DFT results

transition-state theory on rev-vdW-DF2//r2SCAN+rVV10 gives the reaction H* + H* → H2(g) (recombinative desorption; both atoms leave one Si atom) with both atoms from the first of two neighbouring top atoms that aren't dimerised (SiH-H and GeH-H) on H-terminated Si(001)-(2×1) (2.36 nm² supercell) (remark: r2SCAN+rVV10 missed its lab check on barriers) a log10[k(400 °C)/s⁻¹] of 0.2, a log10[k(600 °C)/s⁻¹] of 3.3, a log10[k(800 °C)/s⁻¹] of 5.2 and a log10[k(1000 °C)/s⁻¹] of 6.6.
transition-state theory on HSE06-D3(BJ)//r2SCAN+rVV10 predicts that the reaction Cl* + H* → HCl(g) (recombinative desorption) at the two atoms of one dimer (Ge-Cl and Si-H) on otherwise clean germanium (001)-(2×1) surface (2.56 nm² supercell) (remark: r2SCAN+rVV10 missed its lab check on barriers; the products lie above the transition state; the saddle may be that of another motion) has a log10[k(300 °C)/s⁻¹] of -3.4, a log10[k(400 °C)/s⁻¹] of -0.7 and a log10[k(500 °C)/s⁻¹] of 1.3.
transition-state theory on rev-vdW-DF2//r2SCAN+rVV10 gives the reaction O-H* + SiH2(NHtBu)2 → O-SiH(NHtBu)2* + H2 (first ligand exchange) on a-SiO₂ at a surface coverage of 4.1 OH/nm² (cell area 1.45 nm²) (remark: r2SCAN+rVV10 missed its lab check on barriers; one patch of a glass that a learned potential made) a log10(kf/s⁻¹) at 100 °C starting from the adsorbed pre-reaction complex of -9.8, a log10(kf/s⁻¹) at 200 °C starting from the adsorbed pre-reaction complex of -5.2, a log10(kf/s⁻¹) at 300 °C starting from the adsorbed pre-reaction complex of -2.2 and a log10(kf/s⁻¹) at 400 °C starting from the adsorbed pre-reaction complex of -0.1.